Simulation summary

InGaZnO4 (R3m) with Si on 6.25% of the Zn sites (7.7×10²⁰ cm⁻³), crystal with Ga and Zn in separate layers, periodic array of neutral dopants, at the undoped r2SCAN lattice, site symmetry m, no spin-orbit coupling by TASK on r2SCAN geometries (remark: not checked against measurements) -> M_rms·V_cell for dopant scattering of electrons (q = 0.60 Å⁻¹, states 1.09 eV from Ec) 11 eV Å³
amorphous In-Ga-Zn-O (In:Ga:Zn = 2:2:1), H atom (neighbours In at 2.27 Å (which has 4 O), In at 2.35 Å (6 O); nearest O at 2.10 and 2.27 Å) with the most spin in its sphere at interstitial H (charge 0; as H on metal; nearest metals In at 2.3 Å, Ga at 2.3 Å, In at 2.4 Å, Ga at 2.4 Å and Ga at 2.9 Å) by HSE06 on r2SCAN geometries (remark: a learned potential made the glass; this form is never the stable one in HSE06) -> A_iso(¹H) 1177 MHz, smallest-magnitude eigenvalue of the ¹H hyperfine matrix 1172 MHz, ¹H hyperfine coupling tensor principal component (intermediate in magnitude) 1176 MHz, A_max(¹H) (hyperfine principal value of largest magnitude) 1181 MHz
adsorbate-free Ru(0001), band of the twist of NH2 bonded to two Ru (one mode per cell) at the reacting site after the step NH3 → NH2* + H* (NH3 dissociates at a bond to H), computational cell 1.0 nm² in area by r2SCAN+rVV10 (remark: such values missed their lab check in r2SCAN+rVV10; the product may have lower forms) -> harmonic normal-mode frequency 629 1/cm, harmonic vibrational frequency upon H-to-D isotopic substitution 448 1/cm
Be-Si codoped zincblende AlN with 12.5% and 12.5% of the cations replaced, respectively, fully relaxed, single Al36Be6Si6N48 SQS by HSE06 on r2SCAN+rVV10 geometries (remark: this method missed its lab check) -> calculated energy gap (counting any defect levels) 3.94 eV
Al2O3 (R-3c), decohesion between adjacent (10-11) planes, corundum lattice, split between atomic layers spaced by 0.44 Å, exposing oxygen on each side by DFT (r2SCAN) -> cleavage stress σ at an opening of 1.05 Å (unrelaxed) 38.5 GPa, cleavage stress σ at an opening of 1.4 Å (unrelaxed) 25.9 GPa, cleavage stress σ at an opening of 1.9 Å (unrelaxed) 13.3 GPa, cleavage stress σ at an opening of 2.6 Å (unrelaxed) 4.87 GPa, cleavage stress σ at an opening of 3.6 Å (unrelaxed) 1.06 GPa
(001)Si/SiO2 structure, Si atom (bonded to 3 O at 1.63 to 1.64 Å and 1 Si at 2.42 Å; 1.4 Å from the defect's centre; 3.9 Å into the amorphous SiO2 from the interface) at an O vacancy (charge 0; 3.1 Å into the amorphous SiO2 from the interface) in a stack by r2SCAN ΔSCF on HSE06 geometries (remark: atoms' shifts narrowly missed their lab check; one small model of the interface; the frozen core made Si's shifts 12% too large in test molecules; includes this model's interface dipole) -> silicon 2p core-electron binding energy relative to its average inside the Si with the defect absent 3.45 eV
the gas-phase dissociative electron attachment e⁻ + Ti(O)H2 → Ti(O)H⁻ + H by ωB97M-V//ωB97X-D3(BJ) (remark: not checked against measurements) -> 0 K thermochemical limit for the reaction 1.52 eV
non-crystalline InGaZnO4, Zn atom (neighbours O at 1.87, 1.90, 1.96 and 2.32 Å; nearest metal Ga at 3.08 Å; 3.24 Å from the defect) at an O vacancy holding one H (charge 0; as H on metal; the missing O was bonded to 1 In, 1 Ga and 1 Zn; nearest metals Ga at 1.8 Å, Zn at 2.1 Å, In at 2.5 Å, Zn at 2.7 Å and Zn at 3.2 Å) by LAK on r2SCAN geometries (remark: a learned potential made the glass; it may ionize in a larger cell; this form is never the stable one in HSE06) -> s contribution to the local spin moment in the PAW sphere 0.006 electrons, l = 1 projected spin population in the atom's PAW augmentation sphere 0.005 electrons, on-site d spin population (PAW sphere) 0.002 electrons
monoclinic HfO2(-111) hydroxylated to 2.3 bridged and 2.3 terminal OH groups/nm², Hf atom (in C9H24HfN3; bonded to 3 N, and to 2 O of the surface) of the adsorbed product of the step O-H* + Hf(NEtMe)4 → O-Hf(NEtMe)3* + HNEtMe, surface coverage 0.76 nm⁻² by HSE06 ΔSCF on r2SCAN+rVV10 geometries (remark: its lab check passed, but had no case like this; its calibration, in a metal, may not carry over; the product may have lower forms; less sure for a transition metal in a compound) -> Hf 4f7/2 binding energy (referenced to the vacuum level of the adsorbate-free surface, calibrated to one measured line) 20.62 eV
amorphous GeO2, reaction Ge-O + H2 → Ge-H + H-O of one molecule with one Ge-O bond, at one 1.74 Å bond picked as typical, with the attacked Ge bonded to 4 O, and the leaving O to 2 Ge at an angle of 126° to the bond by r2SCAN on r2SCAN+rVV10 geometries (remark: not checked against measurements; a learned potential made the glass) -> energy of the unreacted molecule adjacent to the bond vs. the isolated molecule and guest-free glass 0.00 eV
the reaction C2H5* + O* → CH3CH* + OH* on Mo(110) by optB88-vdW//rev-vdW-DF2 (remark: the same calculation in rev-vdW-DF2 missed its lab check) -> ETS − EIS, with the reactants adsorbed separately as the initial state 1.40 eV
one added water molecule (whole or as two hydroxyls) in amorphous In-Zn oxide (In:Zn = 5:1), at a site beside a void where it rests at charge 0 as two hydroxyls, with O bonded to In at 2.25 Å, In at 2.33 Å, In at 2.36 Å, and O bonded to In at 2.18 Å, In at 2.28 Å, In at 2.35 Å by DFT (r2SCAN) (remark: a learned potential made the glass; not checked against measurements, and a related check on crystals missed; one site in one model) -> energy of two hydroxyls relative to the intact molecule -1.27 eV